First-principles data

Formula; Symmetry; Theory; Stabilization energy due to electron self-trapping [eV]; Separation between the self-trapped electron level and the bottom of the conduction band [eV]
Ca₃MoO₆; No. 14; DFT (r2SCAN); 0.41; 1.30